Computed values

Calculations on monoclinic Ti2W3Ni [C2] (external pressure of 8 GPa) with DFT (PBEsol) yield a volume of 14.6 Å³ per atom.
With MS2, we obtain for ZrSeTe [P63mc] a density of states within about 0.2 eV of the Fermi level of 0.184 states/eV per atom.